{"compound": "bimolecular gas-phase insertion step SiH₂ + SiH₂I₂ → SiH₂ISiH₂I", "method": "CCSD(T)//ωB97X-D3(BJ)", "enthalpy change of the reaction at 298 K [kJ mol⁻¹]": -232.3}
{"compound": "the gas-phase insertion Nb(CH3)3Cl2 + SiH2 → Nb(SiH2CH3)(CH3)2Cl2", "method": "r2SCAN-D4//ωB97X-D3(BJ)", "remark": "the same calculation in ωB97M-V missed its lab check on transition metals' reaction enthalpies", "enthalpy change of the reaction at 298 K [kJ mol⁻¹]": -250.6}
{"compound": "ferroelectric lithium metaniobate", "system": "W substituting for Li", "method": "r2SCAN with HSE06 band edges", "remark": "spin-orbit coupling matters here, and is left out; less sure for a partly filled d or f shell; an unsure finite-size correction; the host's gap is unsure", "charge-state transition level (+5/+4) referenced to the VBM [eV]": 3.35, "charge-state transition level (+5/+4) under the CBM [eV]": 1.68}
{"compound": "a-HfO₂ slab with 6.7 surface OH per nm²", "system": "reaction O-H* + butanal → O-(butanal·H)*, 1.19 nm² cell, gas at 10 Pa", "method": "transition-state theory on HSE06-D3(BJ)//r2SCAN+rVV10", "remark": "r2SCAN+rVV10 missed its lab check on sticking probabilities; includes a surface proton's move; one patch of a glass that a learned potential made; other bonds change too; the product can fall back, so it assumes a further step that takes 1 s; with estimated vibrations", "log10 of the net rate per site in s⁻¹ at 150 °C, ignoring competing reactions": -6.0, "log10 of the net rate per site in s⁻¹ at 250 °C, ignoring competing reactions": -7.3, "log10 of the net rate per site in s⁻¹ at 350 °C, ignoring competing reactions": -8.3, "log10 of the net rate per site in s⁻¹ at 450 °C, ignoring competing reactions": -9.0}
{"compound": "wurtzite AlN with Zn on 8.33% of the cation sites and Si on 8.33% of the cation sites", "system": "(0001) film at +2% biaxial strain, one quasi-random Al40Zn4Si4N48 cell", "method": "PBEsol", "remark": "not checked against measurements", "lattice parameter a [Å]": 3.171, "unit-cell parameter c [Å]": 4.933}
{"compound": "elementary step Mo(CH₂CHCH)* + * → Mo* + CH₂CHCH* on Mo(110)", "method": "harmonic transition-state theory on RPBE//rev-vdW-DF2", "log10 of the forward rate constant in s⁻¹ at 200 °C": 8.9, "log10 of the forward rate constant in s⁻¹ at 300 °C": 9.5, "log10 of the forward rate constant in s⁻¹ at 400 °C": 9.9, "log10 of the site-normalized backward rate constant in s⁻¹ at unit coverages, 300 °C": 6.9}
{"compound": "aluminium nitride", "space_group": "P6₃mc", "system": "interstitial lithium at an IDB*-type inversion domain boundary on the (10-10) plane, charge +1", "method": "r2SCAN", "remark": "not checked against measurements", "minimum segregation energy over the fault sites (E_seg < 0 when bound) [eV]": -0.467}
{"compound": "hydrogen interstitial (H_i) in a-In-Ga-Zn-O with In:Ga:Zn = 5:1:6", "system": "162-atom sample no. 6, Fermi level at the conduction band minimum, against ½H2", "method": "r2SCAN", "remark": "a learned potential made the glass; the activation energy is too high, to judge by measurements", "formation energy of the most stable site plus percolation barrier for migration, charge +1 [eV]": -0.04}
{"compound": "amorphous In-Ga oxide (In:Ga = 1:5)", "system": "O atom (bonded to 3 Ga; 3.24 Å from the defect) at interstitial H (charge +1; as a hydroxyl; nearest metals Ga at 2.4 Å, Ga at 2.6 Å, In at 2.7 Å, Ga at 2.9 Å and Ga at 3.6 Å)", "method": "HSE06 on r2SCAN geometries", "remark": "such values missed their lab check; a learned potential made the glass", "¹⁷O quadrupolar coupling constant C_Q [MHz]": 4.73}
{"compound": "amorphous In-Ga-Zn oxide (In:Ga:Zn = 4:1:1)", "system": "O atom (bonded to 3 In and 1 Ga; 2.52 Å from the defect) at interstitial H (charge -1; as H on metal; nearest metals Zn at 1.8 Å, In at 1.8 Å, In at 2.8 Å, Ga at 2.9 Å and In at 3.0 Å)", "method": "r2SCAN", "remark": "such values missed their lab check; a learned potential made the glass; usually not the lowest form at this charge", "¹⁷O quadrupolar coupling constant C_Q [MHz]": -1.62, "quadrupolar asymmetry": 0.60}
{"compound": "CsCl-type MgPd", "system": "r2SCAN structure", "method": "HSE06 + Boltzmann transport with a constant mean free path", "remark": "not checked against measurements; the lattice has imaginary phonons at 295 K in one or more functionals", "relative resistivity change in a transverse magnetic field (orbital effect, averaged over three axes, B times mean free path of 100 T nm) [%]": 1.7, "relative resistivity change in a transverse magnetic field (orbital effect, averaged over three axes, B times mean free path of 1000 T nm) [%]": 30, "orbital magnetoresistance with field parallel to current (average of three axes, B times mean free path = 100 T nm) [%]": 0.17, "orbital magnetoresistance with field parallel to current (average of three axes, B times mean free path = 1000 T nm) [%]": 1.7}
{"compound": "amorphous InGaZnO4 (cooled at 3 K/ps)", "system": "Zn atom (bonded to 4 O at 1.88 to 2.00 Å), defect-free, quenched sample 8", "method": "LAK on r2SCAN geometries", "remark": "such values missed their lab check; a learned potential made the glass", "nuclear quadrupole coupling constant C_Q of ⁶⁷Zn [MHz]": -18.8}